First-principles data

Calculations on C10H12Br4CuN2 (C2/c, no. 15) with HSE yield a calculated least direct gap of 2.24 eV. Calculations on C2 P1 S1 V4 (P-6m2, no. 187) with r²SCAN yield a formation energy of -0.81 eV/atom. Calculations on Cs1 Pt1 S2 (Cmcm, no. 63) with r²SCAN+rVV10 yield a nearest neighbours (Pt–S) of 2.30 Å and a nearest neighbours (Cs–S) of 3.50 Å. With r²SCAN, we obtain for Ag4 S5 Sb1 (I4/m, no. 87) a unscreened plasma energy of free electrons of 3.43 eV, a least unscreened plasma energy over polarisations of 2.43 eV, a lowest plasmon of 17.41 eV, a sunlight absorbed by an opaque piece of 52 %, a daylight through a 10 nm film of 59 % and a width of hyperbolic range of 0.00 eV.